Calculated properties

Q: What does r2SCAN with hybrid band edges give for the interface between Hf$_{0.8}$Zn$_{0.2}$O$_{1.8}$ and GaN (remark: a learned potential made the glass)?
A: The hole tunneling barrier is 0.927 eV.

Q: What does r2SCAN with hybrid band edges give for the interface between Zr$_{0.8}$La$_{0.2}$O$_{1.9}$ and GaN (remark: a learned potential made the glass)?
A: The hole tunneling barrier is 1.166 eV.